First-principles data

Crystal	Symmetry	Case	Functional	Remark	Result
hexagonal Si2V	P6222	unsupported (10-10) film with a thickness of 0.74 nm, made, atomic layers: 11, termination: Si on both faces, as-cut spacing to next Si layer: 0.64 Å, temperature: 300 K, transport direction: [1-210]	r2SCAN meta-GGA	not checked against measurements	ballistic conductance per width 2.52 G₀/nm; ballistic conductance per cross-sectional area 0.264 ×10¹⁵ S/m²; ratio to the bulk's ballistic conductance per area 0.646; ratio to the bulk's conductivity (at the same constant relaxation time) 0.578
cubic Al	Fm-3m	unsupported (111) film with a thickness of 0.46 nm, made, conduction along [1-21] at 300 K, 2 atomic planes thick	RPBE on rescaled r2SCAN geometries	not checked against measurements	ballistic conductance per width 10.8 G₀/nm; ballistic conductance per cross-sectional area 1.78 ×10¹⁵ S/m²; ratio to the bulk's ballistic conductance per area 1.20; ratio to the bulk's conductivity (at the same constant relaxation time) 1.09
Ru	P63/mmc	free-standing 1.49 nm thick (0001) film, 7 atomic layers, 300 K, current along [1-100]	r2SCAN meta-GGA	not checked against measurements	ballistic conductance per width (Fermi level shifted by -0.2 eV) 29.0 G₀/nm; ballistic conductance per width (Fermi level shifted by -0.1 eV) 31.2 G₀/nm; ballistic conductance per width (Fermi level shifted by +0.1 eV) 28.7 G₀/nm; ballistic conductance per width (Fermi level shifted by +0.2 eV) 28.8 G₀/nm
tetragonal Si2W	I4/mmm	unsupported (110) film with a thickness of 2.27 nm, made, conduction along [1-10] at 300 K, 10 atomic planes thick	RPBE on rescaled r2SCAN geometries	not checked against measurements	ballistic conductance per width 9.30 G₀/nm; ballistic conductance per cross-sectional area 0.314 ×10¹⁵ S/m²; ratio to the bulk's ballistic conductance per area 2.36; ratio to the bulk's conductivity (at the same constant relaxation time) 1.20
cubic AlNi	Pm-3m	unsupported (110) film with a thickness of 1.82 nm, made, thickness: 9 atomic layers, top-side adsorbate: ordered O at 8.6 atoms/nm², temperature: 300 K, transport direction: [001]	RPBE on rescaled r2SCAN geometries	not checked against measurements	ballistic conductance per width (Fermi level shifted by -0.2 eV) 18.4 G₀/nm; ballistic conductance per width (Fermi level shifted by -0.1 eV) 19.6 G₀/nm; ballistic conductance per width (Fermi level shifted by +0.1 eV) 18.6 G₀/nm; ballistic conductance per width (Fermi level shifted by +0.2 eV) 18.1 G₀/nm
cubic W	Im-3m	unsupported (110) film with a thickness of 0.9 nm, made, conduction along [1-1-1] at 300 K, 4 atomic planes thick	PBEsol + non-self-consistent spin-orbit coupling on rescaled r2SCAN geometries	not checked against measurements	ballistic conductance per width 14.7 G₀/nm; ballistic conductance per cross-sectional area 1.27 ×10¹⁵ S/m²; ratio to the bulk's ballistic conductance per area 1.46; ratio to the bulk's conductivity (at the same constant relaxation time) 1.14
cubic Ag	Fm-3m	unsupported (111) film with a thickness of 3.08 nm, made, conduction along [1-21] at 300 K, 13 atomic planes thick	RPBE on rescaled r2SCAN geometries	not checked against measurements	ballistic conductance per width 32.9 G₀/nm; ballistic conductance per cross-sectional area 0.806 ×10¹⁵ S/m²; ratio to the bulk's ballistic conductance per area 0.972; ratio to the bulk's conductivity (at the same constant relaxation time) 0.954
cubic Ta	Im-3m	unsupported (110) film with a thickness of 0.7 nm, made, thickness: 3 atomic layers, top-side adsorbate: ordered Cl at 6.5 atoms/nm², temperature: 300 K, transport direction: [001]	r2SCAN meta-GGA	not checked against measurements	ballistic conductance per width 12.1 G₀/nm; ballistic conductance per cross-sectional area 1.34 ×10¹⁵ S/m²; ratio to the bulk's ballistic conductance per area 0.759; ratio to the bulk's conductivity (at the same constant relaxation time) 0.646; ratio to the clean film's ballistic conductance (along the same crystal direction) 0.730